First-principles data

CaCd2As2(11-20) surface (P-3m1), film 8.9 angstroms in thickness by PW91 => VBM depth below vacuum 4.3 eV
Zr8CN7 (Fm-3m) by WC (remark: doubtful: it includes the strain energy of another functional's geometry) => energy of mixing ΔE_mix (reference states: ZrN and ZrC, both in space group Fm-3m) -12.71 meV/atom